- Sm2NiGa9Ge2 [#129]: r²SCAN unscreened Drude plasma energy 3.10 eV, lowest bare plasma energy over all polarisations 2.10 eV, lowest plasmon frequency 14.74 eV, plasmonic quality factor −ε1/ε2 at 633 nm 0.14, αs (opaque sample) 35 %, visible transmittance T_vis at a film thickness of 10 nm 14 %
- CuSeS [#10]: r²SCAN unscreened Drude plasma energy 4.67 eV, lowest bare plasma energy over all polarisations 4.05 eV, lowest plasmon frequency 19.49 eV, αs (opaque sample) 52 %, visible transmittance T_vis at a film thickness of 10 nm 69 %, width of the hyperbolic region 0.00 eV
- Ba2Pt4ZnAs3 [#115]: r²SCAN unscreened Drude plasma energy 3.99 eV, lowest bare plasma energy over all polarisations 3.15 eV, lowest plasmon frequency 12.70 eV, αs (opaque sample) 48 %, visible transmittance T_vis at a film thickness of 10 nm 33 %, width of the hyperbolic region 0.00 eV
- Ca2Rh2Sn [#127]: r²SCAN unscreened Drude plasma energy 3.24 eV, lowest bare plasma energy over all polarisations 3.08 eV, lowest plasmon frequency 5.82 eV, αs (opaque sample) 47 %, visible transmittance T_vis at a film thickness of 10 nm 25 %, width of the hyperbolic region 0.00 eV
- Ni3P2 [C2/m]: r²SCAN unscreened Drude plasma energy 4.62 eV, lowest bare plasma energy over all polarisations 3.86 eV, lowest plasmon frequency 8.37 eV, plasmonic quality factor −ε1/ε2 at 633 nm 0.13, αs (opaque sample) 43 %, visible transmittance T_vis at a film thickness of 10 nm 33 %
- AuHg3Br [#166]: r²SCAN+rVV10 unscreened Drude plasma energy 4.20 eV, lowest bare plasma energy over all polarisations 3.83 eV, αs (opaque sample) 54 %, visible transmittance T_vis at a film thickness of 10 nm 36 %, width of the hyperbolic region 0.08 eV, avg. Im ε_inter for λ from 800 to 2500 nm 7.7
- SrNi2Si2 [#63]: r²SCAN unscreened Drude plasma energy 3.81 eV, lowest bare plasma energy over all polarisations 3.60 eV, lowest plasmon frequency 14.47 eV, plasmonic quality factor −ε1/ε2 at 633 nm 0.13, αs (opaque sample) 49 %, visible transmittance T_vis at a film thickness of 10 nm 34 %
- Sr5Mg4In [#123]: r²SCAN unscreened Drude plasma energy 4.12 eV, lowest bare plasma energy over all polarisations 3.67 eV, lowest plasmon frequency 9.45 eV, plasmonic quality factor −ε1/ε2 at 633 nm 0.35, αs (opaque sample) 35 %, visible transmittance T_vis at a film thickness of 10 nm 37 %
- AgMnS2 [#194]: r²SCAN unscreened Drude plasma energy 2.05 eV, lowest bare plasma energy over all polarisations 0.10 eV, lowest plasmon frequency 5.93 eV, αs (opaque sample) 65 %, visible transmittance T_vis at a film thickness of 10 nm 47 %, width of the hyperbolic region 0.46 eV
- Sr2ScIr4Sn3 [#115]: r²SCAN unscreened Drude plasma energy 3.14 eV, lowest bare plasma energy over all polarisations 2.51 eV, lowest plasmon frequency 13.67 eV, αs (opaque sample) 48 %, visible transmittance T_vis at a film thickness of 10 nm 32 %, width of the hyperbolic region 0.00 eV
- Li8BaAg4 [#139]: r²SCAN unscreened Drude plasma energy 4.18 eV, lowest bare plasma energy over all polarisations 3.92 eV, lowest plasmon frequency 7.45 eV, plasmonic quality factor −ε1/ε2 at 633 nm 2.6, αs (opaque sample) 19 %, visible transmittance T_vis at a film thickness of 10 nm 53 %
- Mg2Pd6Te [#189]: r²SCAN unscreened Drude plasma energy 4.20 eV, lowest bare plasma energy over all polarisations 3.72 eV, plasmonic quality factor −ε1/ε2 at 633 nm 0.55, αs (opaque sample) 37 %, visible transmittance T_vis at a film thickness of 10 nm 29 %, width of the hyperbolic region 0.00 eV